{"compound": "ScIr3B4", "space_group": "P6_3/m", "method": "r2SCAN meta-GGA", "net moment [μB/atom]": 0.0}
{"compound": "Sc3C2S2", "space_group": "C2/m", "method": "r2SCAN meta-GGA", "net moment [μB/atom]": 0.0}